Computed values

Within rev-vdW-DF2, the band of the torsion of OH bonded to B (one mode per cell) at the reacting site before the step B-O-H* + HfCl4 → B-O-HfCl3* + HCl (earlier: BCl3 binds at O-H and loses Cl as HCl, then H2O replaces the grafted group's Cl with OH, releasing HCl (twice)) on α-cristobalite SiO2(101) surface with 4.9 single silanol groups per nm² (supercell cross-section 1.6 nm²) (remark: such values missed their lab check in r2SCAN+rVV10) is found to have a harmonic vibrational wavenumber ν̃ of 491 1/cm.